When a near-interface V_As at the cation-terminated In0.5Ga0.5As(001)/Al2O3 interface (within the In0.5Ga0.5As layer, 4.8 Å from its lower (001) face (cation-terminated) adjoining Al2O3 at interface 2, first shell 2 Ga + 2 In) is calculated with HSE06 (remark: one site in one model; one charge is only metastable; includes a wider rearrangement of the stack; this method missed its lab check; includes rebonding), the vertical transition level relative to the valence band maximum of In0.5Ga0.5As, q = -1 → -2 is 1.37 eV, the reorganisation energy released in charge state -2 after vertical charge transition from -1 is 0.17 eV, the vertical transition level relative to the valence band maximum of In0.5Ga0.5As, q = -2 → -1 is 0.70 eV, the reorganisation energy released in charge state -1 after vertical charge transition from -2 is 0.50 eV and the configuration coordinate displacement ΔQ for the -1/-2 transition is 12.4 amu^½ Å.